free-standing (-101) slab of monoclinic (P21/c) Hf0.5Zr0.5O2 with 8 cation layers, Hf/Zr alternating plane by plane, after adsorption of 2 H2O per side per 35 Å² cell by r2SCAN on r2SCAN+rVV10 geometries (remark: not checked against measurements) => energy relative to the bulk monoclinic (P21/c) phase and free H2O at 0 K 31.6 meV per cation
free-standing (011) slab of monoclinic (P21/c) ZrO2 with 8 cation layers, each surface carrying 2 added H2O per 38 Å² by r2SCAN on r2SCAN+rVV10 geometries (remark: not checked against measurements) => energy relative to the bulk monoclinic (P21/c) phase and free H2O at 0 K 44.1 meV per cation
unsupported 6-cation-layer HfO2 (100) slab cleaved from the centrosymmetric orthorhombic Pbcn phase, indexed with a = 4.9 Å, b = 5.7 Å, c = 5.2 Å, coverage of 2 H2O per 30 Å² on each surface by HSE06 on r2SCAN+rVV10 geometries (remark: not checked against measurements) => energy relative to the bulk monoclinic (P21/c) phase and free H2O at 0 K 62.5 meV per cation, energy of the crystal that it was cut from relative to the bulk monoclinic (P21/c) phase 65.5 meV per cation